Computed values

trigonal HgTe [P3221, no. 154] by HSEsol => theoretical largest eigenvalue gap in the neighborhood of the Fermi level 0.752 eV, theoretical occupied-unoccupied gap 0.752 eV [experimental value: HgTe (zincblende, F-43m): band gap = 0.0 eV (298 K, zero-gap, direct)]
tetragonal Sc2Y2O [P4/mmm, no. 123], Sc-site In (12-fold site), sublattice concentration 1/12 by PBEsol => electronic density of states near the Fermi level (within about 0.4 eV) 1.056 states/eV per atom